DFT results

Co_3 on clean monoclinic ZrO2(-111), lowest heaped or upright form
functional: r2SCAN+rVV10
shortest Co-Co distance in the cluster: 2.22 Å
shortest interatomic distance to O in the surface: 1.95 Å
Q_Bader of the cluster: 0.44 e
net Hirshfeld spin moment of the cluster: 5.4 μB
cluster adhesion energy referenced to the unrelaxed gas-phase cluster in its supported shape (positive means bound): 4.43 eV